{"compound": "amorphous In-Zn oxide (In:Zn = 1:3)", "system": "O atom (neighbours Zn at 1.91 Å (which has 4 O), Zn at 1.92 Å (4 O), In at 2.09 Å (6 O)), defect-free, quenched sample 6, 1 eV broadening, energy scale calibrated to ZnO's measured peak", "method": "r2SCAN with a full core hole", "remark": "not checked against measurements; a learned potential made the glass", "peak absorption cross section at the oxygen K edge (1st peak out of 2) [Mb]": 1.05, "O K-edge absorption cross section at the 2nd of 2 peaks [Mb]": 0.87}